At the PBEsol on HSE06 geometries level, the Li_Ga-Sn_Ga associate in monoclinic gallium sesquioxide (charge +1, spin 1, on the Ga site with 4 O at a mean 1.84 Å and the Ga site with 6 O at a mean 2.00 Å, about Cs symmetry, nucleus: O with 3 Ga at 1.85 to 1.96 Å, 2.51 Å from the atom with the most spin, mean of 2 alike) shows an isotropic hyperfine parameter a for ¹⁷O of -11.8 MHz, an anisotropic ¹⁷O hyperfine coupling constant b (A∥ = a + 2b) of -14.0 MHz, a ¹⁷O quadrupole coupling constant of 2.75 MHz and a ∫(ρ↑ − ρ↓) dV over the atom's Voronoi cell of 0.173 electrons.